Calculations on ScMoO$_{4}$ [No. 60] with hybrid DFT (HSE06) yield a computed band-gap energy of 1.3 eV.
With r2SCAN, without spin-orbit coupling, over all directions, we obtain for MgMoN$_{2}$ [No. 194] a conduction-band effective mass of 0.64 mₑ.